First-principles data

AlP (F-43m) with Si on 3.12% of the P sites (7.6×10²⁰ cm⁻³), periodic array of neutral dopants, at the undoped r2SCAN lattice, site symmetry -43m, no spin-orbit coupling by LAK on r²SCAN geometries (remark: not checked against measurements; another form is close in energy, and other methods may prefer it; its carriers are neither clearly free nor bound; the valence band edge is ill-defined) → theoretical mean position of the minority-spin Si p level in the band gap with respect to the valence band top 0.10 eV, theoretical bottom of the minority-spin Si p level in the gap above the valence band edge -0.01 eV, theoretical minority-spin Si p gap-level top, E − E_VBM 0.22 eV, fractional occupation of the minority-spin Si p level within the gap 98 %, Si site projection of the spin-minority Si p-derived gap state 26 %